Calculated properties

formula  system  theory  remark  transition level (0/2-) below E_c [eV]  transition level (0/2-) above E_v [eV]
O interstitial in 2:1:2 (In:Ga:Zn) amorphous In-Ga-Zn oxide  site whose relaxed q = 0 state is a peroxy group, bonds in Å: first O to Ga 1.88 and In 2.24, second O to In 2.19 and 2.24  HISS  a learned potential made the glass; not checked against measurements, and a related check on crystals missed; one site in one model; includes a lasting rearrangement of the glass  1.21  1.96